First-principles data

otherwise H-covered Si(110), band of the Si-H stretch of SiH bonded to Ge and two Si (one mode per cell) at the reacting site before the step SiH2Cl2(g) → SiHCl2* + H* (at two bonded surface atoms (bare Ge and bare Ge)), 1.3 nm² cell | r2SCAN+rVV10 | harmonic wavenumber: 2129 cm-1 | anharmonic wavenumber (Morse estimate): 2049 cm-1 | harmonic wavenumber with D in place of H: 1531 cm-1
(101)-oriented alpha-cristobalite SiO2 with 4.9 Q3 Si-OH surface sites per nm², band of the bend of CH bonded to two C (mixed with the skeletal bend at C bonded to two C and Si; the 6th highest in wavenumber of 7 such; one mode per cell) at the reacting site after the step O-H* + SiPh(OMe)3 → O-SiPh(OMe)2* + MeOH, 1.6 nm² cell | rev-vdW-DF2 (remark: such values missed their lab check in r2SCAN+rVV10; the product may have lower forms) | harmonic wavenumber: 731 cm-1
α-Al2O3 in R-3c, H_i defect, charge +1, C1 symmetry, local vibrational mode: the 3rd highest of 3, a bend or wag of H across its bond to O | HSE06 at r2SCAN's lattice | harmonic wavenumber: 980 cm-1
rock salt MgO, B_Mg-B_Mg pair, charge 0, C2 symmetry, local vibrational mode: the 3rd highest of 6, shared by the defect's B and B | PBEsol at r2SCAN's lattice (remark: its lab check passed, but had no case like this; the structure may be metastable in r2SCAN) | harmonic wavenumber: 824 cm-1
wurtzite AlN, B_Al-O_N pair, charge +1, Cs symmetry, local vibrational mode: the highest of 2 | PBEsol at r2SCAN's lattice | harmonic wavenumber: 971 cm-1
m-HfO2, Si_Hf-N_i pair, charge +3, C1 symmetry, local vibrational mode: the highest of 4 | r2SCAN meta-GGA (remark: its lab check passed, but had no case like this) | harmonic wavenumber: 1138 cm-1 | harmonic wavenumber (¹⁵N in place of ¹⁴N at the defect's N): 1110 cm-1 | harmonic wavenumber (³⁰Si in place of ²⁸Si at the defect's Si): 1137 cm-1
β-Si3N4(0001) surface terminated with 6.0 NH2 and 6.0 NH per nm², band of the bend of CH bonded to two C and Hf (mixed with the C-C stretch of CH bonded to two C and Hf; the 3rd highest in wavenumber of 5 such; 6 modes per cell) at the reacting site after the step N-H* + Hf(MeCp)2Me(OMe) → N-Hf(MeCp)2(OMe)* + CH4, 1.5 nm² cell | r2SCAN+rVV10 (remark: such values missed their lab check in r2SCAN+rVV10; the product may have lower forms) | harmonic wavenumber (intensity-weighted mean): 1080 cm-1 | harmonic wavenumber with D in place of H: 859 cm-1
β-Ga2O3 in C2/m, N_i defect, charge -1, at a 3-fold site of O, Cs symmetry, local vibrational mode: the only one, mainly a stretch of O-N | r2SCAN meta-GGA (remark: its lab check passed, but had no case like this) | harmonic wavenumber: 1024 cm-1 | harmonic wavenumber (¹⁵N in place of ¹⁴N at the defect's N): 1010 cm-1 | harmonic wavenumber (¹⁸O in place of ¹⁶O at an O 1.43 Å from the defect's N): 993 cm-1
wurtzite GaN in P6_3mc, Cd_Ga-H_i pair, charge 0, Cs symmetry, local vibrational mode: the highest of 4, mainly a stretch of N-H | PBEsol at r2SCAN's lattice | harmonic wavenumber: 3133 cm-1
4H-SiC in P63mc, interstitial O next to interstitial O, 4H polytype, charge 0, Cs symmetry, local vibrational mode: the 2nd highest of 4 | HSE06 at r2SCAN's lattice | harmonic wavenumber: 1139 cm-1
clean Si0.25Ge0.75(001)-2×1, band of the umbrella of GeH3 bonded to Si (one mode per cell) at the reacting site after the step GeH4(g) → GeH3* + H* (at the two atoms of one dimer (bare Si and bare Si)), 2.5 nm² cell | DFT (PBEsol) (remark: the product may have lower forms) | harmonic wavenumber: 737 cm-1
InGaZnO4 in P2/m, O_i defect, Ga and Zn ordered in rows, charge 0, C1 but nearly Cs symmetry, local vibrational mode: the only one, mainly a stretch of O-O | PBEsol at r2SCAN's lattice (remark: its lab check passed, but had no case like this) | harmonic wavenumber: 976 cm-1
bare Ru(0001), gain peak (mostly the C-N stretch of NH bonded to C and Ru) in the infrared difference spectrum (after less before, reacting groups only, field normal to the surface, 20 cm-1 line width) of the step aniline → NHPh* + H* (aniline dissociates at a bond to H), 1.0 nm² cell | r2SCAN+rVV10 (remark: such values missed their lab check in r2SCAN+rVV10; the product may have lower forms) | harmonic wavenumber: 1270 cm-1
CuAu-I ordered InGaAs2 in P-4m2, V_As-H_i pair, In and Ga in alternate (001) planes (the real alloy is mostly random), charge 0, Cs symmetry, local vibrational mode: the 3rd highest of 3, a bend or wag of H across its bond to Ga | RPBE at r2SCAN's lattice (remark: the structure may be metastable in r2SCAN) | harmonic wavenumber (64-site cell, one k-point): 491 cm-1
h-BN in P6_3/mmc, C_B-H_i pair, at the measured lattice, charge 0, C3v symmetry, local vibrational mode: the only one, mainly a stretch of C-H | DFT (PBEsol) | harmonic wavenumber: 2976 cm-1
H-covered Ge(001)-2×1, with its top layer of Si, band of the bend of H bonded to two Si (the lower in wavenumber of 2 such; one mode per cell) at the reacting site after the step H* + H* → H2(g) (with both atoms from the first of two neighbouring top atoms that aren't dimerised (SiH-H and SiH-H); each site atom also has an outer H), 2.6 nm² cell | r2SCAN+rVV10 (remark: the product may have lower forms) | harmonic wavenumber: 565 cm-1 | harmonic wavenumber with D in place of H: 400 cm-1
2H-WSe2, N_Se-H_i pair, 2H polytype, at the measured lattice, charge 0, C3v symmetry, local vibrational mode: the 4th highest of 5, 2-fold degenerate | r2SCAN meta-GGA | harmonic wavenumber: 536 cm-1 | harmonic wavenumber (D in place of the defect's H): 501 cm-1 | harmonic wavenumber (¹⁵N in place of ¹⁴N at the defect's N): 521 cm-1
zinc-blende SiGe in F-43m, interstitial F next to interstitial H, an ordered alloy, charge 0, C3v symmetry, local vibrational mode: the 2nd highest of 5, mainly a stretch of Si-F | RPBE at r2SCAN's lattice | harmonic wavenumber (64-site cell, one k-point): 555 cm-1
gaseous NI3, name: nitrogen triiodide | ωB97X-D3(BJ) | harmonic wavenumber (mode 1 of 6 in ascending order): 112 cm-1 | harmonic wavenumber (mode 2 of 6 in ascending order): 113 cm-1 | harmonic wavenumber (mode 3 of 6 in ascending order): 164 cm-1 | harmonic wavenumber (mode 4 of 6 in ascending order): 355 cm-1 | harmonic wavenumber (mode 5 of 6 in ascending order): 671 cm-1 | harmonic wavenumber (mode 6 of 6 in ascending order): 672 cm-1
HfZrO4 in Pc, V_O-H_i pair, polar orthorhombic phase, Hf and Zr in alternate (001) planes, charge -3, at a 3-fold site of O, C1 symmetry, local vibrational mode: the 2nd highest of 3 | RPBE at r2SCAN's lattice | harmonic wavenumber (96-site cell, one k-point): 1173 cm-1